Computed values

Calculations on Sr2Mn2CP2 in C2/m, no. 12 with rev-vdW-DF2 (remark: doubtful: it includes the strain energy of another functional's geometry) yield an enthalpy of formation of -0.69 eV per atom.
With PBEsol, we obtain for Mn5Pd in Amm2, no. 38 an enthalpy of formation of 0.05 eV per atom.
Calculations on Cr5Sn in Cmmm with SevenNet-l3i5 (machine-learned potential) yield an enthalpy of formation of 0.12 eV per atom.
Calculations on Zn2Ga2N2SO in Pm, no. 6 with MS1 yield an enthalpy of formation of -0.61 eV per atom.
With HSE06, we obtain for WRu6Ti5 in Cmmm, no. 65 an enthalpy of formation of -0.79 eV per atom.
With HSE06, we obtain for MgCo2B2 in I4/mmm, no. 139 an enthalpy of formation of -0.07 eV per atom.
Calculations on Ba3FeRuO8 in R3m, no. 160 with MS0 (remark: doubtful: it includes the strain energy of another functional's geometry) yield an enthalpy of formation of -2.10 eV per atom.
Calculations on WTa2Si2C5 in R3m, no. 160 with SG4 (remark: doubtful: it includes the strain energy of another functional's geometry) yield an enthalpy of formation of 0.20 eV per atom.
With r2SCAN, we obtain for Ti3Pt2NiSi3 in P3m1 an enthalpy of formation of -0.96 eV per atom.
With mBEEF, we obtain for Pd4Au5 in I4/mmm, no. 139 (remark: doubtful: it includes the strain energy of another functional's geometry) an enthalpy of formation of -0.10 eV per atom.
Calculations on TaWV2C4 in C2/m, no. 12 with HSE06 yield an enthalpy of formation of -0.39 eV per atom.
With rVV10, we obtain for ordered HfTa0.5Nb0.5S4 in P3m1, no. 156 an enthalpy of formation of -1.39 eV per atom.
Calculations on NbMoSe4 in Pmma, no. 51 with GAM (remark: doubtful: it includes the strain energy of another functional's geometry) yield an enthalpy of formation of -0.32 eV per atom.
With r2SCAN, we obtain for Gd2Sn2O7 (gadolinium stannate) in C2/m, no. 12 (remark: doubtful: it includes the strain energy of another functional's geometry) an enthalpy of formation of -2.64 eV per atom.
With HSE06, we obtain for NaSc2AsO6 in R3 an enthalpy of formation of -2.62 eV per atom.
With PET-OMat-S (machine-learned potential), we obtain for TaFeGa5 in P4/mmm, no. 123 an enthalpy of formation of -0.11 eV per atom.